compound  space group  case  functional  remark  result
monoclinic HfO2  P21/c  Si on Hf's site, charge -1, spin 1/2, about C1 symmetry, nucleus: O with 1 Si at 1.67 Å and 2 Hf at 2.10 to 2.18 Å, 1.67 Å from the atom with the most spin  PBEsol on HSE06 geometries  -  isotropic ¹⁷O hyperfine coupling a -47.1 MHz; axial ¹⁷O hyperfine coupling b (A∥ = a + 2b) -8.70 MHz; quadrupole coupling eQVzz/h of ¹⁷O -2.71 MHz; net spin on the atom (in its Voronoi cell) 0.055 electrons
indium gallium zinc oxide  P2/m  zinc antisite on the gallium site, Ga and Zn ordered in rows, charge 0, spin 1/2, about Cs symmetry, nucleus: O with 1 Ga at 1.94 Å and 2 Zn at 2.07 Å, with the most spin  PBEsol on HSE06 geometries  -  isotropic ¹⁷O hyperfine coupling a -17.9 MHz; axial ¹⁷O hyperfine coupling b (A∥ = a + 2b) -56.9 MHz; quadrupole coupling eQVzz/h of ¹⁷O -3.78 MHz; net spin on the atom (in its Voronoi cell) 0.385 electrons
alpha-aluminium oxide  R-3c  native oxygen interstitial, charge +1, spin 1/2, about C1 symmetry, nucleus: O with 1 O at 1.33 Å and 3 Al at 1.90 to 2.08 Å, 1.33 Å from the atom with the most spin  r²SCAN on HSE06 geometries  in a test radical the isotropic part was over 25% off the all-electron value  isotropic ¹⁷O hyperfine coupling a -25.2 MHz; axial ¹⁷O hyperfine coupling b (A∥ = a + 2b) -34.3 MHz
tetragonal SrTiO3  I4/mcm  Mg on Ti's site, charge -1, spin 1/2, about C1 symmetry, nucleus: O with 1 Ti at 1.95 Å, 1 Mg at 2.10 Å and 2 Sr at 2.57 to 2.61 Å, with the most spin  DD-PBE0 on HSE06 geometries  this charge is never the stable one; some of the distortion may be the host's own  isotropic ¹⁷O hyperfine coupling a -33.6 MHz; axial ¹⁷O hyperfine coupling b (A∥ = a + 2b) -76.4 MHz; quadrupole coupling eQVzz/h of ¹⁷O -8.82 MHz; net spin on the atom (in its Voronoi cell) 0.493 electrons
wurtzite zinc monoxide  -  complex formed by copper on the zinc site and the oxygen vacancy, charge +2, spin 1/2, about Cs symmetry, nucleus: O with 4 Zn at 1.97 to 1.98 Å, 5.07 Å from the atom with the most spin  HSE  -  isotropic ¹⁷O hyperfine coupling a -1.46 MHz; axial ¹⁷O hyperfine coupling b (A∥ = a + 2b) -0.73 MHz; quadrupole coupling eQVzz/h of ¹⁷O -0.58 MHz; field-gradient asymmetry η 0.08; net spin on the atom (in its Voronoi cell) 0.004 electrons; net p spin on the atom (in its PAW sphere) 0.003 electrons
low quartz (silicon(IV) oxide)  -  complex formed by gallium on the silicon site and phosphorus on the silicon site, charge -1, spin 1/2, about C1 symmetry, nucleus: O with 1 P at 1.54 Å and 1 Ga at 1.83 Å, 1.54 Å from the atom with the most spin  r²SCAN on HSE06 geometries  this charge is never the stable one; in a test radical the isotropic part was over 25% off the all-electron value  isotropic ¹⁷O hyperfine coupling a -19.5 MHz; axial ¹⁷O hyperfine coupling b (A∥ = a + 2b) -6.23 MHz
disilicon dinitride oxide  Cmc2_1  complex formed by a nitrogen antisite on the oxygen site and the hydrogen interstitial, charge -1, spin 1/2, about Cs symmetry, nucleus: O with 2 Si at 1.62 Å, 3.44 Å from the atom with the most spin  PBEsol on HSE06 geometries  this charge is never the stable one  isotropic ¹⁷O hyperfine coupling a -30.0 MHz; axial ¹⁷O hyperfine coupling b (A∥ = a + 2b) -3.50 MHz; quadrupole coupling eQVzz/h of ¹⁷O -5.01 MHz; net spin on the atom (in its Voronoi cell) 0.064 electrons
hafnium(IV) silicate  I4_1/amd  nitrogen on the oxygen site, charge +3, spin 1, about C1 symmetry, nucleus: O with 1 Si at 1.63 Å and 2 Hf at 2.15 to 2.22 Å, 2.92 Å from the atom with the most spin  DD-PBE0 on HSE06 geometries  this charge is never the stable one; a lower, rearranged state exists  isotropic ¹⁷O hyperfine coupling a -2.15 MHz; axial ¹⁷O hyperfine coupling b (A∥ = a + 2b) -1.47 MHz; quadrupole coupling eQVzz/h of ¹⁷O -2.53 MHz; net spin on the atom (in its Voronoi cell) 0.015 electrons